[HSEsol] Cd3Se2Te in P3m1, trigonal: computed smallest direct gap = 0.820 eV